AlB2-type tantalum diboride, neutral interstitial H atom, +0.75% biaxial strain in the (0001) plane, 24-atom supercell by LDA -> density of states within about 0.4 eV of the Fermi level 0.316 states/eV per atom
cubic CsKBi2O6 [Fm-3m] by PBEsol -> density of states within about 0.4 eV of the Fermi level 0.375 states/eV per atom, shear modulus (Hill average) 69.30 GPa, Young's modulus (Hill average) 167.9 GPa, highest zone-centre vibration of the computed cell 567.2 cm⁻¹, Poisson's ratio (Hill average) 0.212, longitudinal speed of sound in a polycrystal 5.100 km/s
trigonal WMoN2 [P3m1], neutral interstitial C atom, supercell size: 32 atoms by PBEsol -> density of states within about 0.4 eV of the Fermi level 0.383 states/eV per atom
In5PSb4 [R3m] by r²SCAN (remark: doubtful) -> density of states within about 0.4 eV of the Fermi level 0.035 states/eV per atom
hexagonal NbWS2Te2 [P-6m2] by r2SCAN+rVV10 -> density of states within about 0.4 eV of the Fermi level 0.512 states/eV per atom
NbWCN [P3m1] by SCAN -> density of states within about 0.4 eV of the Fermi level 0.228 states/eV per atom
Pt3TeS3Se2 [Cm], Fe substituting for Pt (next to 3 S, 1 Se and 2 Te), 1 in 9 by PBE -> density of states within about 0.4 eV of the Fermi level 0.325 states/eV per atom, net spin moment of the cell 0.000 μB, largest spin moment on one atom 0.000 μB
face-centered cubic platinum by PBE (remark: doubtful) -> density of states within about 0.4 eV of the Fermi level 1.544 states/eV per atom